Calculated properties

NbSe2IBr [No. 2], 2D form, 4 layers
functional: r2SCAN-L
calculated smallest direct gap: 1.134 eV

BeCdZn2S4 [No. 8], neutral S monovacancy (site 5 of 8), 32-atom cell, from the pure elements
functional: HSE06
remark: doubtful: it includes the strain energy of another functional's geometry
defect formation energy: 2.7 eV

Au5Ag5Al2 [No. 12], substitutional Hg on the Al site, 1 in 6
functional: r2SCAN+rVV10
density of states within about 0.4 eV of the Fermi level: 0.262 states/eV per atom

CaPb4Te2Se3 [Cm]
functional: PET-OMat-S (machine-learned potential)
volume: 32 Å³/atom